PF3 (phosphorus(III) fluoride) (space group P63), 3 GPa
functional: HSE06+BSE
binding energy of the lowest direct exciton: 2.100 eV
energy of the lowest bright exciton: 5.418 eV
refractive index at 589 nm with excitons: 1.638